Computed values

At the vdW-DF3-opt2 level, the (001) surface of zirconium cobalt silicide (Zr2CoSi2) [#12] (8.2 Å thick film) shows an average DOS within approximately ±0.2 eV of the Fermi level of 0.916 states/eV per atom.
At the DFT-r2SCAN level, the (100) surface of D022 NbAl3 [#139] (3.8 Å thick film) shows an average DOS within approximately ±0.2 eV of the Fermi level of 0.855 states/eV per atom.
According to HSE03, intermetallic ThPtIn [#189] has an average DOS within approximately ±0.2 eV of the Fermi level of 0.359 states/eV per atom.
At the v2-sregTM level, the (110) surface of Mo3GeSi5 [#44] (12.2 Å thick film) shows an average DOS within approximately ±0.2 eV of the Fermi level of 0.313 states/eV per atom.
According to DFT-PBEsol, the (100) surface of intermetallic Ti2Ni2Ga [#127] (10.0 Å thick film) has an average DOS within approximately ±0.2 eV of the Fermi level of 1.058 states/eV per atom.
At the DFT-r2SCAN level, Nb2Si [I4/mcm] shows an average DOS within approximately ±0.2 eV of the Fermi level of 0.642 states/eV per atom.
According to DFT-PBEsol, the (11-20) surface of La3Pd2Ag [R-3c] (3.8 Å film) (remark: doubtful: the cell's symmetry or starting geometry may have kept it from a lower structure) has an average DOS within approximately ±0.2 eV of the Fermi level of 0.930 states/eV per atom.
According to rev-vdW-DF2, WReS2Se2 [#8] has an average DOS within approximately ±0.2 eV of the Fermi level of 0.425 states/eV per atom.
According to DFT-PBEsol, the (110) surface of scandium bismuth selenide (Sc5Bi4Se) [#139] (11.7 Å thick film) has an average DOS within approximately ±0.2 eV of the Fermi level of 0.298 states/eV per atom.
According to DFT-r2SCAN, the (100) surface of Y2Cu2Ga [Cmmm] (8.1 Å film) has an average DOS within approximately ±0.2 eV of the Fermi level of 0.791 states/eV per atom.
According to r2SCAN+SOC, the (110) surface of intermetallic Li2MgIn [#225] (9.4 Å thick film) has an average DOS within approximately ±0.2 eV of the Fermi level of 0.425 states/eV per atom.
At the HSE03 level, the (101) surface of intermetallic Ta5Rh4Pd [#123] (5.6 Å thick film) (remark: doubtful) shows an average DOS within approximately ±0.2 eV of the Fermi level of 0.715 states/eV per atom.
According to DFT (LDA), a slab model of the (110) surface of intermetallic PdCd (t ≈ 11 Å, outermost Cd atoms replaced with Hg) (remark: doubtful) has an average DOS within approximately ±0.2 eV of the Fermi level of 0.452 states/eV per atom.
According to DFT-HSE06, the (010) surface of nickel silicide (Ni2Si) [#59] (9.4 Å thick film) has an average DOS within approximately ±0.2 eV of the Fermi level of 0.370 states/eV per atom.
According to DFT-r2SCAN, the (10-10) surface of intermetallic Sr5Mg [#189] (6.1 Å thick film) (remark: doubtful) has an average DOS within approximately ±0.2 eV of the Fermi level of 1.332 states/eV per atom.
At the DFT (LDA) level, a (0001) film of Pt3Zn2 (about 11 Å thick ({111} on the underlying cubic axes), with Ir for the outermost Pt) shows an average DOS within approximately ±0.2 eV of the Fermi level of 0.785 states/eV per atom.